{"compound": "CdGaAlSnP₄", "space_group": "I-4, #82", "method": "r²SCAN", "magnetic moment [μB/atom]": 0.0}
{"compound": "ordered SnSe₀.₅S₀.₅", "space_group": "P2₁/m, #11", "method": "r2SCAN+rVV10", "magnetic moment [μB/atom]": 0.0}
{"compound": "Si₂Sb₂Te", "space_group": "P-3, #147", "method": "r2SCAN+rVV10", "magnetic moment [μB/atom]": 0.0}
{"compound": "CrHf₃N₃", "space_group": "P4/mmm, #123", "method": "r²SCAN", "magnetic moment [μB/atom]": 0.0}
{"compound": "Tl2TeO6", "space_group": "P212121", "method": "r2SCAN+rVV10", "magnetic moment [μB/atom]": 0.0}
{"compound": "Sn2VO3(BO3)", "space_group": "P-1", "method": "r2SCAN+rVV10", "remark": "the magnetic order is undecided", "magnetic moment [μB/atom]": 0.2}
{"compound": "Mn₃AlAs₃", "space_group": "C222₁, #20", "method": "r2SCAN+rVV10", "magnetic moment [μB/atom]": 0.1}
{"compound": "Ag₂HfTiO₅", "space_group": "Cmcm, #63", "method": "r²SCAN", "magnetic moment [μB/atom]": 0.0}
{"compound": "Y₄MnFe₃O₁₂", "space_group": "Pc, #7", "method": "r²SCAN", "magnetic moment [μB/atom]": 0.0}
{"compound": "CaCuSnS₂", "space_group": "R-3m, #166", "method": "r²SCAN", "magnetic moment [μB/atom]": 0.0}
{"compound": "LuV2O6", "space_group": "P-1", "method": "r2SCAN+U", "magnetic moment [μB/atom]": 0.0}
{"compound": "Mn₃B", "space_group": "P4₂/n, #86", "method": "r²SCAN", "remark": "the magnetic order is undecided", "magnetic moment [μB/atom]": 0.3}